- dititanium oxide (0001) (P-3m1)/aluminum nitride (10-10) (P6$_3$mc): r²SCAN+rVV10 (remark: this method failed a lab check: work of separation) separation work 3.03 J/m2